CdSiP2 (Pna2_1); TASK; calculated excess of the least direct gap over the band gap in TASK 0.00 eV